rhombohedral ZnMgTe2 (space group R3m, rhombohedral), hole-type charge carriers by r2SCAN+SOC => thermoelectric power at 600 K and a carrier density of 1e+18 cm⁻³ 589 uV/K, thermoelectric power at 600 K and a carrier density of 1e+19 cm⁻³ 393 uV/K, thermoelectric power at 600 K and a carrier density of 1e+20 cm⁻³ 210 uV/K, thermoelectric power at 600 K and a carrier density of 1e+21 cm⁻³ 71 uV/K